Computed values

GeNb3N4 in R-3m
functional: r²SCAN
formation enthalpy: -0.83 eV per atom

Ta3NiS6 in P6_322
functional: r²SCAN
formation enthalpy: -1.15 eV per atom

CuCa3Sr3Li8P3N12 in P2_1
functional: HSE06
formation enthalpy: -0.85 eV per atom

BaSiH4 in Pnma
functional: r²SCAN
formation enthalpy: -0.30 eV per atom

AlBeCo2 in Fm-3m
functional: PBEsol
formation enthalpy: -0.43 eV per atom

Co2ScSi2 in I4/mmm
functional: r²SCAN
formation enthalpy: -0.72 eV per atom

AuYO2 in R-3m
functional: r²SCAN
formation enthalpy: -2.44 eV per atom

InCuBaS3 in Pna2_1
functional: r²SCAN+rVV10
formation enthalpy: -1.18 eV per atom

TaNbO4 in C2/m
functional: r²SCAN
formation enthalpy: -2.82 eV per atom

Cu5Si (pentacopper silicide) in P2_1
functional: r²SCAN
formation enthalpy: -0.07 eV per atom

Pt19OsNi16Co4 in I-4
functional: r²SCAN
formation enthalpy: -0.11 eV per atom

rutile hafnium oxide
functional: r²SCAN+rVV10
formation enthalpy: -3.81 eV per atom
experimental value: HfO2 (phase not stated): formation enthalpy = -271.1 kcal/mol (298 K)

Sc7IrMo8O32 in C2/m
functional: r²SCAN+U
formation enthalpy: -2.64 eV per atom

TaAu2CuTe4 in P-42m
functional: r²SCAN+rVV10
formation enthalpy: -0.23 eV per atom

Cu3CsO2 in R-3m
functional: r²SCAN+U+rVV10
formation enthalpy: -0.82 eV per atom

MgAl2O4 (magnesium aluminate) in Cm
functional: r²SCAN
formation enthalpy: -3.25 eV per atom
experimental value: MgAl2O4 (cubic, Fd-3m): formation enthalpy = -2312.9 kJ/mol (298 K)

tetragonal perovskite TiSnO3 in P4mm
functional: r²SCAN
formation enthalpy: -2.46 eV per atom

Re2Mo3W3Zr4 in R-3m
functional: r²SCAN
formation enthalpy: -0.23 eV per atom

Au2Pt in P-3m1
functional: r²SCAN+rVV10
formation enthalpy: 0.01 eV per atom

luzonite-type Ga3InN4
functional: HSE06
formation enthalpy: -0.35 eV per atom

CsMo35Sb14P28 in P-6
functional: r²SCAN+rVV10
formation enthalpy: -0.49 eV per atom

SnFeTa in F-43m
functional: r²SCAN
formation enthalpy: 0.05 eV per atom

Na4O3H2 in I4/mmm
functional: r²SCAN+rVV10
formation enthalpy: -1.39 eV per atom

PdSiSe3 in P4/mnc
functional: r²SCAN+rVV10
formation enthalpy: -0.43 eV per atom

BaLa2GeSe2 in P-3m1
functional: r²SCAN+rVV10
formation enthalpy: -1.90 eV per atom

LiBiS2 in Fdd2
functional: r²SCAN
formation enthalpy: -0.84 eV per atom

Cu5Y3 in Cmcm
functional: r²SCAN
formation enthalpy: -0.24 eV per atom

Ga2CuAgTe2Se2 in C2
functional: r²SCAN+rVV10
formation enthalpy: -0.40 eV per atom

MoLaCa2O5N in Cmc2_1
functional: r²SCAN
formation enthalpy: -2.79 eV per atom

ZnMg4O5 in I4/m
functional: r²SCAN
formation enthalpy: -2.71 eV per atom

OsAs2Se in P1
functional: r²SCAN
formation enthalpy: -0.27 eV per atom

PbMg31Zn8O40 in I4/m
functional: r²SCAN
formation enthalpy: -2.60 eV per atom